Formula  Symmetry  Functional  Calculated band-gap energy [eV]
SrAl6  P4/mmm  DFT-HSE06  0.00